First-principles data

PBEsol predicts that Cs6H4ClF (space group C2/m) (remark: without LO-TO splitting) has a highest zone-center phonon of 687 cm-1.